DFT results

N,N'-diisopropyl-N'',N''-dimethylguanidine adsorbed on α-cristobalite SiO2(101) with 4.9 single silanols per nm² (coverage 0.61 per nm², reacted: C9H22N3 (with H from the surface, unbound)) was studied in ωB97M-V//r2SCAN+rVV10 (remark: the same calculation in r2SCAN+rVV10 missed its lab check; other products may be lower), where its reactive adsorption energy from the gas (negative if exothermic) equals -1.48 eV. RuCpEt(CO)2 adsorbed on amorphous Si3N4 with 4.3 NH2 and 4.3 NH per nm² (coverage 0.86 per nm², reacted: 1 of its C on 1 N, 1 of its O on 1 Si, inserted into a surface bond, and in the surface 1 Si-N bond opened) was studied in HSE06-D3//r2SCAN+rVV10 (remark: not checked against measurements; one small patch, and a learned potential made the glass; the surface is metastable, as it has a lower form; other products may be lower), where its reactive adsorption energy from the gas (negative if exothermic) equals -1.13 eV.